Calculated properties

r2SCAN with the gap of HSE06, with independent particles run on SnMgO3 (Pnma) finished: film k at 193 nm = 0.32, index of refraction of the film at 193 nm = 2.14
r2SCAN with the gap of HSE06, with independent particles run on TaNiO4 (I4_1md) finished: film k at 193 nm = 1.47, index of refraction of the film at 193 nm = 2.33
r2SCAN with the gap of HSE06, with independent particles run on Ho3NTe3 (P2_1/c) finished: film k at 193 nm = 2.01, index of refraction of the film at 193 nm = 1.95
r2SCAN, with independent particles run on TbAuSb2 (P4/nmm) finished: film k at 193 nm = 2.13, index of refraction of the film at 193 nm = 1.44, layer thickness d (OD = 3, λ = 193 nm) = 51 nm